DFT results

Within DFT (r2SCAN), SrLa4Pt4 in Pnma is found to have a crystal density of 9.90 g/cc, an energy relative to the most stable decomposition products of 48 meV atom⁻¹, an E_coh of 5.55 eV atom⁻¹ and a total density of states (TDOS) at EF of 0.75 per eV per atom.